{"formula": "TaNbAsP", "sg": "Cm", "xc": "DFT (r2SCAN)", "mean distance from P to its 6 nearest neighbours [Å]": 2.553, "mean distance from As to its 6 nearest neighbours [Å]": 2.607}
{"formula": "Na2Te", "sg": "Pnma", "case": "Se substituting for Te, 1 in 8", "xc": "DFT-PBE", "lattice constant a [Å]": 7.901, "lattice constant b [Å]": 4.777, "lattice constant c [Å]": 9.319, "mean distance from the doped site to its 9 nearest neighbours [Å]": 3.177, "change in volume per atom [%]": -2.150}
{"formula": "MgIn3", "sg": "I4/mmm", "case": "(100) surface plane, d_slab = 4.6 Å", "xc": "DFT-PBE", "mean distance to the nearest neighbour [Å]": 3.200, "distance between the film's outermost nuclei [Å]": 2.734, "shortest distance between two atoms [Å]": 3.195}
{"formula": "Sn2SiGeO8", "sg": "Immm", "xc": "DFT (LDA)", "hole mass (harmonic mean over directions) [m_e]": 1.300, "energy of mixing from SnGeO4 and SnSiO4 in the Cmmm structure [meV/atom]": 3.114, "highest zone-centre vibration of the computed cell [cm⁻¹]": 816.1}
{"formula": "La2Al2I", "sg": "P63/mmc", "case": "sulfur dopant on an iodine site, 12.5% S-doped", "xc": "rSCAN", "density of states within about 0.4 eV of the Fermi level [states/eV per atom]": 0.418}
{"formula": "In2AsSb", "sg": "P3m1", "case": "(11-20) surface plane, d_slab = 4.4 Å", "xc": "DFT-PBEsol", "surface energy [J/m²]": 0.37}
{"formula": "ReRu", "sg": "P-3m1", "xc": "DFT-PBEsol", "remark": "doubtful: it includes the strain energy of another functional's geometry", "formation energy [eV per atom]": -0.02}
{"formula": "WGeSi", "sg": "I4mm", "case": "(110) surface plane, d_slab = 11.5 Å", "xc": "DFT-PBE", "density of states within about 0.2 eV of the Fermi level [states/eV per atom]": 0.614}
{"formula": "La2MgIn9", "sg": "P-3m1", "xc": "DFT-PBE", "volume [Å³ per atom]": 27.0}
{"formula": "NaCl-type ScP", "case": "(110) surface plane, d_slab = 9.3 Å", "xc": "DFT-PBEsol", "work function [eV]": 4.34}
{"formula": "Lu3AlO6", "sg": "R-3", "xc": "DFT-PBE", "remark": "doubtful: it includes the strain energy of another functional's geometry", "formation energy [eV per atom]": -3.39}
{"formula": "HfNbC2", "sg": "Pmmn", "xc": "SevenNet-l3i5 (machine-learned potential)", "shear modulus (Hill average) [GPa]": 166.6, "Young's modulus (Hill average) [GPa]": 413.1}